Simulation summary

Calculations on near-interface W_In plus H in an a-Al2O3/a-In3GaZn2O8 stack (2.5 Å into the amorphous In3GaZn2O8 from interface 1) with HSE06 (remark: one site in one model; its depth differs with its charge) yield a net spin polarization N↑ − N↓ in charge state +4 of 0.00 Bohr magnetons. Calculations on a molybdenum-for-boron substitution (Mo_B) in c-BN (charge +1, 2 unpaired electrons) with r²SCAN + T-matrix (remark: not checked against measurements; the defect's scattering is probably a little low; a weak resonance can come from the cell's size; leaves out scattering by the defect's spin or reorientation) yield a phonon-scattering resonance frequency f_res of 4.7 THz. Calculations on SrPd5 (P6/mmm) with PBEsol (remark: not checked against measurements) yield a λ_e-ph of 0.342, a transport e-ph coupling strength in the a direction, λ_tr,a of 0.342, a transport electron-phonon coupling constant λ_tr along c of 0.396 and a logarithmic average phonon frequency ω_log of 11.4 meV. With r²SCAN+rVV10, we obtain for the reaction 1/2 Cl2(g) → Cl(surface) on Cl-adsorbed AlN(10-10) (θ = 8.6 Cl/nm², initially adsorbate-free surface) (0.93 nm² cell) (remark: not checked against measurements; a rebuilt layer, which a real surface needn't reach) an average ΔE of reaction over the coverage range from zero to the present coverage of -1.67 eV and a mean differential reaction energy over the coverage step from 6.5 per nm² to this coverage of 0.38 eV. With PBE0-D3(BJ), we obtain for the gas-phase reaction TaCl(NH2)4 → Ta(NH2)4 + Cl an interatomic distance from tantalum to the chlorine atom of the leaving ligand in the reactant of 2.413 Å, a summed Wiberg-Mayer bond order to the departing ligand of 0.70, a relaxed bond force constant k_relaxed for the bond that dissociates of 152 N/m, an atoms-in-molecules (AIM) charge on the leaving ligand in the reactant of -0.69 e and a D_e to unrelaxed fragments of 515 kJ mol⁻¹. Calculations on the reaction Si(CH3)2(N(C(CH3)(NCH3))(CH3))* → Si(CH3)(N(C(CH3)(NCH3))(CH3))* + CH3* on Ni(111) with harmonic transition-state theory on optB88-vdW//rev-vdW-DF2 (remark: the same calculation in rev-vdW-DF2 missed its lab check on barriers) yield a log10 k_fwd (s⁻¹) at 200 °C of 4.3, a log10 k_fwd (s⁻¹) at 300 °C of 5.8, a log10 k_fwd (s⁻¹) at 400 °C of 6.8 and a log10(k_rev/s⁻¹) at 300 °C, per site at unit coverages of 6.1. With PBEsol, we obtain for perovskite SrTiO3 with 1 Ta for Ti and 1 N for O in 4 formula units (lowest arrangement found, stress-free, space group P4, pseudocubic axes a ≤ b ≤ c) (remark: not checked against measurements) a unit-cell edge length a of 3.890 Å, a unit cell parameter b of 3.890 Å, a c of 3.993 Å, a V_cell/Z of 60.43 Å³ and a ⟨B–X–B⟩ angle (B = octahedral cation, X = bridging anion) of 169.4 °. With HSE06 on r²SCAN geometries, we obtain for an In atom (neighbours O at 2.05, 2.23, 2.27 and 2.30 Å; nearest metal In at 3.10 Å; 1.74 Å from the defect) with the most spin in its sphere at an O vacancy (charge +1; the missing O was bonded to 3 In and 1 Zn; nearest metals In at 1.7 Å, Zn at 2.4 Å, In at 2.7 Å, In at 2.9 Å and In at 2.9 Å) in amorphous In-Zn mixed oxide with a molar In-to-Zn ratio of 5:1 (remark: not checked against measurements; a learned potential made the glass; it may ionize in a larger cell; this method's Ga and In couplings were 30 to 70% too small in two measured radicals; the isotropic part lacks core polarization; this form is never the stable one in HSE06) an isotropic hyperfine constant A_iso of ¹¹⁵In of 4301 MHz, a smallest-magnitude principal value of the ¹¹⁵In hyperfine tensor of 4244 MHz, a principal ¹¹⁵In hyperfine coupling constant of intermediate magnitude of 4249 MHz and a ¹¹⁵In hyperfine coupling tensor principal component (largest in magnitude) of 4412 MHz. With r²SCAN+rVV10, we obtain for the polar Pca2₁ phase of HfO2 with 6.25 cat.% Al and 6.25 cat.% V (stress-free, one quasi-random Hf28Al2V2O64 cell) (remark: not checked against measurements) a mean optical dielectric constant of 4.86. Calculations on MoF6 adsorbed on a full inhibitor layer of ethanol (bound by EtOH + OH* → C2H5O* + H2O; 3.4 per nm²), less one molecule per cell, on a-SiO2 (4.1 OH/nm²) (1.45 nm² cell) with r²SCAN+rVV10 (remark: not checked against measurements; one patch of a glass that a learned potential made; the slab has a lower form) yield an energy of molecular adsorption, with negative values meaning bound of -0.36 eV. With a collision-limit estimate on PBE0-D3(BJ), we obtain for the gas-phase reaction IrCp(CO)2 → Ir(CO)2 + Cp (remark: not checked against measurements; spin-orbit coupling is treated only roughly) an upper bound on log10(k∞/s⁻¹) at 200 °C of -24.1, an upper bound on log10(k∞/s⁻¹) at 300 °C of -16.6 and an upper bound on log10(k∞/s⁻¹) at 400 °C of -11.3. With r²SCAN on HSE06 geometries, we obtain for In on Hf's site in monoclinic HfO2 (P21/c) (charge +1, spin 1, about C1 symmetry, nucleus: O with 3 Hf at 2.04 to 2.16 Å, 2.65 Å from the atom with the most spin) (remark: a lower, rearranged state exists; in a test radical the isotropic part was over 25% off the all-electron value) a ¹⁷O isotropic hyperfine coupling constant of -9.55 MHz and an anisotropic ¹⁷O hyperfine coupling constant b (A∥ = a + 2b) of -9.49 MHz. Calculations on a surface Ni atom (bonded to 6 Al and 4 Ni, and to S of the adsorbate; 0.1 Å above the adsorbate-free surface's top heavy atom) beside intact adsorbed MeSH on bare NiAl (110) substrate (coverage 1.08 per nm²) with PBEsol ΔSCF on r²SCAN+rVV10 geometries (remark: its lab check passed, but had no case like this) yield a Ni 2p3/2 core-level binding energy relative to E_F (calibrated against one experimental peak) of 852.79 eV and a Ni 2p3/2 core-level shift with respect to the substrate line of -0.08 eV. With LAK, we obtain for V3B4 (Immm) (r2SCAN structure, axes a < b < c) an average Fermi velocity of 4.79 ×10⁵ m/s. Calculations on the loss of one O atom from adsorbed N2O to the Rh(111) surface, leaving N2* and O* with RPBE//rev-vdW-DF2 yield a transition-state energy referenced to the vapor-phase reactant of 0.39 eV. With transition-state theory with Eckart tunneling on r²SCAN-D4//ωB97X-D3(BJ), we obtain for the gas-phase protolysis Rh(C2H4)2Cp + HCl → Rh(C2H4)2Cl + CpH (remark: the same calculation in ωB97M-V missed its lab check on rates; a lower saddle may exist) a common logarithm of the high-pressure limiting rate coefficient in cm³ molecule⁻¹ s⁻¹ at 100 °C of -25.1, a common logarithm of the high-pressure limiting rate coefficient in cm³ molecule⁻¹ s⁻¹ at 200 °C of -22.7, a common logarithm of the high-pressure limiting rate coefficient in cm³ molecule⁻¹ s⁻¹ at 300 °C of -21.0 and a common logarithm of the high-pressure limiting rate coefficient in cm³ molecule⁻¹ s⁻¹ at 400 °C of -19.9. Calculations on SiH3Cl_ad → SiH2Cl_ad + H_ad on PtSi (011) (Si-terminated, axes b < a < c) with harmonic transition-state theory on RPBE//rev-vdW-DF2 yield a log10(k_rev/s⁻¹) at 300 °C, per site at unit coverages of -2.1 and a log10 of the reaction probability per gas-surface collision at 300 °C of -8.1. With r²SCAN on r²SCAN+rVV10 geometries, we obtain for a surface Zn atom (bonded to 4 O; 1.6 Å below the adsorbate-free surface's top heavy atom) beside intact adsorbed SiH(NMe2)3 on clean amorphous InGaZnO4 (coverage 0.86 per nm²) (remark: one small patch, and a learned potential made the glass; at best metastable, as a reacted form is lower; a bond of the surface opens) a ground-state partial charge on Zn from Bader analysis of 1.32 e and an atoms-in-molecules (AIM) charge on Zn with the core vacancy present and its charge counted of 1.90 e. Calculations on an O atom (of a hydroxyl; neighbours Ga at 1.86 Å (which has 4 O), Zn at 1.99 Å (4 O); H at 0.984 Å; 0.98 Å from the defect) at interstitial H (charge -1; as a hydroxyl; nearest metals Ga at 2.4 Å, Zn at 2.5 Å, Zn at 2.5 Å, Ga at 2.8 Å and In at 3.0 Å) in amorphous mixed oxide of indium, gallium and zinc in the atomic proportions 1:4:1 with r²SCAN ΔSCF (remark: a learned potential made the glass; it may ionize in a larger cell; metals trap two of the electrons, and in HSE06 such forms are almost never as stable as charge +1; without the cell's charged background, about 0.2 eV higher per unit of positive charge) yield a ΔBE(O 1s) relative to the O mean in the defect-free film of 1.23 eV. Calculations on the reaction Si-H* + Ir(acac)3 → Si-Ir(acac)2* + Hacac (ligand exchange on a hydrogen-ended surface) on Si(100)-(2×1):H, one H per surface dimer atom (1.18 nm² cell) with r²SCAN+rVV10 yield an Ir-Si internuclear distance across the new bond in the optimized product structure of 2.32 Å. With PBEsol on rescaled r²SCAN geometries, we obtain for an added oxygen atom in amorphous Ru50Ta50 (mean over cells, without zero-point energy) (remark: not checked against measurements; for H in metallic glasses such barriers are mostly above the measured ones; a learned potential made the glass) a permeation activation energy E_P per atom relative to O2 gas in its triplet state of -1.69 eV and an E_a for diffusion of 1.62 eV. With rev-vdW-DF2, we obtain for WOCl3 surface species on an WSi2(112) slab (tetragonal, Si-terminated) (remark: this method missed its lab check; the surface itself rearranges; some starts fell apart, so it may be short-lived) a binding energy to the surface (negative if bound) of -3.08 eV and a formation energy w.r.t. W(s) + HCl(g) + H2O(g) + H2(g) of -3.31 eV. Calculations on the gas-phase electron–CHF2I collision process yielding the CHF2⁺ fragment ion, a neutral I atom and 2 free electrons with r²SCAN-D4//ωB97X-D3(BJ) yield a minimum energy thermochemically required for the reaction at 0 K of 10.97 eV. With r²SCAN+rVV10, we obtain for the perovskite polymorph of SrTiO3 ((001) film at -2% biaxial strain, space group I4cm) (remark: not checked against measurements) an elastic strain energy relative to the stress-free state of 40.1 meV per formula unit and a mean in-plane stress (positive for tension) of -5.9 GPa. Calculations on near-surface outward diffusion of atomic N in the Si-terminated TaSi2(10-12) slab (1.0 N atoms/nm², from its most stable site up to 2.15 Å deep to that on the surface) with RPBE on rescaled rev-vdW-DF2 geometries (remark: not checked against measurements) yield an overall activation barrier E_a (not ZPE-corrected) of 0.44 eV. Calculations on the gas-phase dissociative ionization e⁻ + V(OiPr)3 → V(OiPr)2⁺ + OiPr + 2 e⁻ with B2GP-PLYP-D3(BJ)//ωB97X-D3(BJ) (remark: not checked against measurements) yield a minimum energy thermochemically required for the reaction at 0 K of 10.33 eV. Calculations on gaseous IrO2(OH)2 (name: dihydroxodioxoiridium) with PBE0-D3(BJ)//ωB97X-D3(BJ) (remark: not checked against measurements) yield an IE_v of 9.67 eV, an adiabatic IE of 9.41 eV, a vertical first electron affinity of 1.85 eV and an EA_ad of 2.81 eV. Calculations on the gas-phase dissociation MeC≡CMe → CH3CCCH2 + H (parent molecule: 2-butyne) with CCSD(T)//ωB97X-D3(BJ) (remark: not checked against measurements) yield a bond dissociation energy at 0 K of 3.86 eV. Calculations on an Ir vacancy in the (111) surface of fcc Ir (ideal cut) with r2SCAN (remark: not checked against measurements) yield a Vineyard effective frequency of 57 THz and an absolute value of the transition-state imaginary frequency of 2.8 THz. Calculations on the reaction H* + H* → H2(g) (recombinative desorption) at the two atoms of one dimer (Si-H and Si-H) on H-covered Ge(001)-2×1, with its top layer of Si (2.56 nm² cell) with r²SCAN+rVV10 (remark: not checked against measurements) yield a ΔE_rxn (separated products) of 2.15 eV, an energy of reaction to the adsorbed products (desorption not included) of 2.11 eV and a desorption energy of the gas-phase product of 0.04 eV. Calculations on the reaction CH3CHCH2* → CH3CHCH* + H* on Hf/N-terminated HfN(100) with harmonic transition-state theory on RPBE//rev-vdW-DF2 (remark: the program warned about an electronic state) yield a log10 k_fwd (s⁻¹) at 200 °C of 4.1, a log10 k_fwd (s⁻¹) at 300 °C of 5.7, a log10 k_fwd (s⁻¹) at 400 °C of 6.9, a log10(k_rev/s⁻¹) at 300 °C, per site at unit coverages of 4.5 and a log10 of the reaction probability per gas-surface collision at 300 °C of -9.5. Calculations on a Cl atom (bonded to Hf; one of 2 alike) of intact adsorbed HfCl4 on hydroxylated monoclinic ZrO2(-111), with 4.5 bridging OH per nm² (coverage 0.75 per nm²) with PBEsol ΔSCF on r²SCAN+rVV10 geometries (remark: its lab check passed, but had no case like this; a bond of the surface opens) yield a binding energy E_b of the chlorine 2p3/2 level with respect to the vacuum level of the surface without adsorbates (calibrated to one measured line) of 203.09 eV.